Simulation summary

carbon (C) (Fd-3m), Pd_C, defect density 1e20 cm-3, -1 charge state, 3 unpaired spins, electron-phonon scattering not included
functional: PBEsol (partly with r²SCAN force constants) + T-matrix and Boltzmann transport
remark: the same calculation in r2SCAN missed its lab check on dopants that give free carriers; leaves out scattering by the defect's spin or reorientation; from a small supercell, whose images affect the defect strongly
mean phonon-defect scattering rate (4 THz): 13 ns⁻¹
mean phonon-defect scattering rate (6 THz): 800 ns⁻¹
mean phonon-defect scattering rate (8 THz): 53 ns⁻¹
mean phonon-defect scattering rate (12 THz): 48 ns⁻¹
mean phonon-defect scattering rate (16 THz): 120 ns⁻¹
mean phonon-defect scattering rate (24 THz): 110 ns⁻¹

4H-silicon carbide, W_i, 4H phase, neutral defects at a density of 1×10^20 cm^-3
functional: PBEsol (partly with r²SCAN force constants) + T-matrix and Boltzmann transport
remark: the same calculation in r2SCAN missed its lab check; from a small supercell, whose images affect the defect strongly; the force constants are rough
mean phonon-defect scattering rate (2 THz): 5.0 ns⁻¹
mean phonon-defect scattering rate (3 THz): 43 ns⁻¹
mean phonon-defect scattering rate (4 THz): 330 ns⁻¹
mean phonon-defect scattering rate (6 THz): 330 ns⁻¹
mean phonon-defect scattering rate (8 THz): 190 ns⁻¹
mean phonon-defect scattering rate (12 THz): 210 ns⁻¹

magnesium oxide (MgO) (Fm-3m), N_i, charge state -1, free-carrier scattering neglected, defect concentration 1 × 10²⁰ cm⁻³
functional: PBEsol (partly with r²SCAN force constants) + T-matrix and Boltzmann transport
remark: the same calculation in r2SCAN missed its lab check on dopants that give free carriers; the defect's scattering is probably a little low; rough, as an atom is too loosely held to be harmonic
mean phonon-defect scattering rate (2 THz): 75 ns⁻¹
mean phonon-defect scattering rate (3 THz): 47 ns⁻¹
mean phonon-defect scattering rate (4 THz): 100 ns⁻¹
mean phonon-defect scattering rate (6 THz): 150 ns⁻¹
mean phonon-defect scattering rate (8 THz): 170 ns⁻¹
mean phonon-defect scattering rate (12 THz): 220 ns⁻¹

diamond cubic Si (Fd-3m), interstitial Pt, neutral, 1e20 defects/cm³
functional: PBEsol (partly with r²SCAN force constants) + T-matrix and Boltzmann transport
remark: the same calculation in r2SCAN missed its lab check; from a small supercell, whose images affect the defect strongly; rough, as an atom is too loosely held to be harmonic; rough, as it relaxed to another structure than r2SCAN's; that move may be an artifact of one k-point; rough, as its distortion may be an artifact of one k-point
mean phonon-defect scattering rate (1 THz): 9.6 ns⁻¹
mean phonon-defect scattering rate (1.5 THz): 30 ns⁻¹
mean phonon-defect scattering rate (2 THz): 470 ns⁻¹
mean phonon-defect scattering rate (3 THz): 95 ns⁻¹
mean phonon-defect scattering rate (4 THz): 120 ns⁻¹
mean phonon-defect scattering rate (6 THz): 130 ns⁻¹

zinc-blende gallium arsenide (F-43m), Mo_Ga, charge state -1, free-carrier scattering neglected, defect concentration 1 × 10²⁰ cm⁻³
functional: PBEsol (partly with r²SCAN force constants) + T-matrix and Boltzmann transport
remark: the same calculation in r2SCAN missed its lab check on dopants that give free carriers; the defect's scattering is probably a little low; the change in the bonds probably reaches beyond the atoms calculated; from a small supercell, whose images affect the defect strongly; sensitive to a small gap between the defect's levels
mean phonon-defect scattering rate (0.5 THz): 0.017 ns⁻¹
mean phonon-defect scattering rate (1 THz): 0.30 ns⁻¹
mean phonon-defect scattering rate (1.5 THz): 5.1 ns⁻¹
mean phonon-defect scattering rate (2 THz): 46 ns⁻¹
mean phonon-defect scattering rate (3 THz): 40 ns⁻¹
mean phonon-defect scattering rate (4 THz): 6.2 ns⁻¹

zinc-blende indium arsenide, Fe_In, charge q = 0, 2S = 5, n_def = 1×10²⁰ cm⁻³
functional: HSE06 (partly with r²SCAN force constants) + T-matrix and Boltzmann transport
remark: the same calculation in r2SCAN missed its lab check; leaves out scattering by the defect's spin or reorientation
mean phonon-defect scattering rate (0.5 THz): 0.056 ns⁻¹
mean phonon-defect scattering rate (1 THz): 1.3 ns⁻¹
mean phonon-defect scattering rate (1.5 THz): 11 ns⁻¹
mean phonon-defect scattering rate (2 THz): 55 ns⁻¹

zinc-blende aluminum phosphide (F-43m), O_i, neutral charge state, defect density 1×10²⁰ cm⁻³
functional: r²SCAN + T-matrix and Boltzmann transport
remark: this method missed its lab check; rough, as an atom is too loosely held to be harmonic; its structure depends on the supercell's size
mean phonon-defect scattering rate (1 THz): 0.13 ns⁻¹
mean phonon-defect scattering rate (1.5 THz): 24 ns⁻¹
mean phonon-defect scattering rate (2 THz): 8.0 ns⁻¹
mean phonon-defect scattering rate (3 THz): 14 ns⁻¹
mean phonon-defect scattering rate (4 THz): 54 ns⁻¹
mean phonon-defect scattering rate (6 THz): 71 ns⁻¹

cubic boron arsenide, H_As, neutral charge state, relaxed off-site H, defect density 1e20 cm^-3
functional: HSE06 (partly with r²SCAN force constants) + T-matrix and Boltzmann transport
remark: the same calculation in r2SCAN missed its lab check; from a small supercell, whose images affect the defect strongly
mean phonon-defect scattering rate (1.5 THz): 1.3 ns⁻¹
mean phonon-defect scattering rate (2 THz): 4.4 ns⁻¹
mean phonon-defect scattering rate (3 THz): 31 ns⁻¹
mean phonon-defect scattering rate (4 THz): 110 ns⁻¹
mean phonon-defect scattering rate (6 THz): 90 ns⁻¹
mean phonon-defect scattering rate (8 THz): 90 ns⁻¹

β-gallium oxide, Y_Ga, neutral defects on octahedrally coordinated Ga sites at 1×10²⁰ cm⁻³
functional: r²SCAN + T-matrix and Boltzmann transport
remark: this method missed its lab check
mean phonon-defect scattering rate (1.5 THz): 2.5 ns⁻¹
mean phonon-defect scattering rate (2 THz): 20 ns⁻¹
mean phonon-defect scattering rate (3 THz): 70 ns⁻¹
mean phonon-defect scattering rate (4 THz): 67 ns⁻¹
mean phonon-defect scattering rate (6 THz): 48 ns⁻¹

zinc-blende gallium phosphide, Si_P, charge state -1, free-carrier scattering neglected, defect concentration 1 × 10²⁰ cm⁻³
functional: HSE06 (partly with r²SCAN force constants) + T-matrix and Boltzmann transport
remark: the same calculation in r2SCAN missed its lab check on dopants that give free carriers; the defect's scattering is probably a little low
mean phonon-defect scattering rate (0.5 THz): 0.00079 ns⁻¹
mean phonon-defect scattering rate (1 THz): 0.014 ns⁻¹
mean phonon-defect scattering rate (1.5 THz): 0.096 ns⁻¹
mean phonon-defect scattering rate (2 THz): 0.56 ns⁻¹
mean phonon-defect scattering rate (3 THz): 16 ns⁻¹

ZB indium phosphide, Ga_In, neutral charge state, defect density 1×10²⁰ cm⁻³
functional: HSE06 (partly with r²SCAN force constants) + T-matrix and Boltzmann transport
remark: the same calculation in r2SCAN missed its lab check
mean phonon-defect scattering rate (0.5 THz): 0.011 ns⁻¹
mean phonon-defect scattering rate (1 THz): 0.26 ns⁻¹
mean phonon-defect scattering rate (1.5 THz): 2.5 ns⁻¹
mean phonon-defect scattering rate (2 THz): 15 ns⁻¹
mean phonon-defect scattering rate (3 THz): 58 ns⁻¹

diamond-cubic germanium (Fd-3m), Mg_i, charge state +2, free-carrier scattering neglected, defect concentration 1 × 10²⁰ cm⁻³
functional: r²SCAN + T-matrix and Boltzmann transport
remark: this method missed its lab check on dopants that give free carriers
mean phonon-defect scattering rate (0.5 THz): 0.0038 ns⁻¹
mean phonon-defect scattering rate (1 THz): 0.081 ns⁻¹
mean phonon-defect scattering rate (1.5 THz): 0.60 ns⁻¹
mean phonon-defect scattering rate (2 THz): 10 ns⁻¹
mean phonon-defect scattering rate (3 THz): 29 ns⁻¹
mean phonon-defect scattering rate (4 THz): 53 ns⁻¹

wurtzite AlN (P63mc), H on N's site, neutral, H relaxed off the site, like an interstitial beside a vacancy, 1e20 defects/cm³
functional: PBEsol (partly with r²SCAN force constants) + T-matrix and Boltzmann transport
remark: the same calculation in r2SCAN missed its lab check
mean phonon-defect scattering rate (2 THz): 1.9 ns⁻¹
mean phonon-defect scattering rate (3 THz): 15 ns⁻¹
mean phonon-defect scattering rate (4 THz): 88 ns⁻¹
mean phonon-defect scattering rate (6 THz): 130 ns⁻¹
mean phonon-defect scattering rate (8 THz): 110 ns⁻¹
mean phonon-defect scattering rate (12 THz): 110 ns⁻¹

wurtzite zinc oxide, N_O, charge state -1, free-carrier scattering neglected, defect concentration 1 × 10²⁰ cm⁻³
functional: PBEsol (partly with r²SCAN force constants) + T-matrix and Boltzmann transport
remark: the same calculation in r2SCAN missed its lab check on dopants that give free carriers; the defect's scattering is probably a little low
mean phonon-defect scattering rate (1.5 THz): 0.26 ns⁻¹
mean phonon-defect scattering rate (2 THz): 0.74 ns⁻¹
mean phonon-defect scattering rate (3 THz): 9.5 ns⁻¹
mean phonon-defect scattering rate (4 THz): 7.1 ns⁻¹

α-alumina (R-3c), N_O, uncharged, spin moment 1 μB per defect, 1e20 defects per cm³
functional: PBEsol (partly with r²SCAN force constants) + T-matrix and Boltzmann transport
remark: the same calculation in r2SCAN missed its lab check; leaves out scattering by the defect's spin or reorientation
mean phonon-defect scattering rate (2 THz): 0.053 ns⁻¹
mean phonon-defect scattering rate (3 THz): 0.30 ns⁻¹
mean phonon-defect scattering rate (4 THz): 1.1 ns⁻¹
mean phonon-defect scattering rate (6 THz): 9.8 ns⁻¹
mean phonon-defect scattering rate (8 THz): 29 ns⁻¹
mean phonon-defect scattering rate (12 THz): 47 ns⁻¹

zinc-blende Ge0.5Si0.5, In_Si, modeled as ordered, q = -1 defects at 1E20/cm³, no phonon scattering by electrons or holes
functional: r²SCAN + T-matrix and Boltzmann transport
remark: this method missed its lab check on dopants that give free carriers; the real, disordered material conducts heat much less well
mean phonon-defect scattering rate (0.5 THz): 0.020 ns⁻¹
mean phonon-defect scattering rate (1 THz): 0.46 ns⁻¹
mean phonon-defect scattering rate (1.5 THz): 6.0 ns⁻¹
mean phonon-defect scattering rate (2 THz): 200 ns⁻¹
mean phonon-defect scattering rate (3 THz): 73 ns⁻¹
mean phonon-defect scattering rate (4 THz): 55 ns⁻¹

c-boron nitride, H_i, charge state -1, free-carrier scattering neglected, defect concentration 1 × 10²⁰ cm⁻³
functional: r²SCAN + T-matrix and Boltzmann transport
remark: this method missed its lab check on dopants that give free carriers; the defect's scattering is probably a little low
mean phonon-defect scattering rate (3 THz): 0.18 ns⁻¹
mean phonon-defect scattering rate (4 THz): 0.61 ns⁻¹
mean phonon-defect scattering rate (6 THz): 4.3 ns⁻¹
mean phonon-defect scattering rate (8 THz): 26 ns⁻¹
mean phonon-defect scattering rate (12 THz): 210 ns⁻¹
mean phonon-defect scattering rate (16 THz): 100 ns⁻¹

wurtzite beryllium oxide, Li_Be, charge state -1, free-carrier scattering neglected, defect concentration 1 × 10²⁰ cm⁻³
functional: r²SCAN + T-matrix and Boltzmann transport
remark: this method missed its lab check on dopants that give free carriers; the defect's scattering is probably a little low
mean phonon-defect scattering rate (3 THz): 0.28 ns⁻¹
mean phonon-defect scattering rate (4 THz): 0.96 ns⁻¹
mean phonon-defect scattering rate (6 THz): 6.3 ns⁻¹
mean phonon-defect scattering rate (8 THz): 34 ns⁻¹
mean phonon-defect scattering rate (12 THz): 67 ns⁻¹
mean phonon-defect scattering rate (16 THz): 55 ns⁻¹

ZnInGaO4 (R3m), Li on In's site, ordered model, charge -2, no free-carrier scattering, 1e20 defects/cm³
functional: PBEsol (partly with r²SCAN force constants) + T-matrix and Boltzmann transport
remark: the same calculation in r2SCAN missed its lab check on dopants that give free carriers; the defect's scattering is probably a little low; the real, disordered material conducts heat much less well; rough, as an atom is too loosely held to be harmonic
mean phonon-defect scattering rate (0.5 THz): 0.095 ns⁻¹
mean phonon-defect scattering rate (1 THz): 1.3 ns⁻¹
mean phonon-defect scattering rate (1.5 THz): 5.6 ns⁻¹
mean phonon-defect scattering rate (2 THz): 13 ns⁻¹
mean phonon-defect scattering rate (3 THz): 60 ns⁻¹
mean phonon-defect scattering rate (4 THz): 84 ns⁻¹

cubic indium oxide, Au_In, In(S6) site, q = +2, without phonon-carrier scattering, n_def = 1e20 cm⁻³
functional: HSE06 (partly with r²SCAN force constants) + T-matrix and Boltzmann transport
remark: the same calculation in r2SCAN missed its lab check on dopants that give free carriers; the defect's scattering is probably a little low
mean phonon-defect scattering rate (0.5 THz): 0.037 ns⁻¹
mean phonon-defect scattering rate (1 THz): 0.53 ns⁻¹
mean phonon-defect scattering rate (1.5 THz): 2.5 ns⁻¹
mean phonon-defect scattering rate (2 THz): 8.3 ns⁻¹
mean phonon-defect scattering rate (3 THz): 28 ns⁻¹
mean phonon-defect scattering rate (4 THz): 55 ns⁻¹